Calculated properties

Crystal; System; Functional; Remark; Adsorption energy E_ads of the reactant (negative = exothermic) [eV]; net energy change from isolated reactants to isolated products [eV]; net energy change from isolated reactants to isolated products at the most favorable site examined [eV]; ΔE (separated reactants → adsorbed products, before desorption) [eV]; ΔE for desorption of the volatile product [eV]
low-cristobalite SiO₂(101) carrying 4.9 single (Q³) SiOH groups per 100 Å²; "reaction In-O-H* + Sn(NMe2)4 → In-O-Sn(NMe2)3* + HNMe2 (next cycle's ligand exchange; following O-H* + InMe3 → O-InMe2* + CH4 and then O-InMe2* + H2O → O-InMe(OH)* + CH4 and then O-InMe(OH)* + H2O → O-In(OH)2* + CH4; the grafted In is bonded to one O and one OH of the surface), 1.63 nm² cell"; r2SCAN+rVV10; "not checked against measurements; the starting surface has a lower form"; -2.29; -1.52; -1.58; -2.32; 0.79